Within PBEsol, AgPAsI in #25 is found to have an average DOS within approximately ±0.4 eV of the Fermi level of 0.331 states/eV per atom.